First-principles data

[HISS] In8BF48As7 (#148): calculated band gap by HISS = 0.00 eV
[HISS] CdSiN2 (Pna21): calculated band gap by HISS = 3.54 eV, calculated excess of the least direct gap over the band gap by HISS = 0.55 eV
[HISS] GaMg2CuS4 (#121): calculated band gap by HISS = 3.54 eV, calculated excess of the least direct gap over the band gap by HISS = 0.00 eV
[HISS] In8(AsClF5)(AsF6)7 (P1): calculated band gap by HISS = 4.65 eV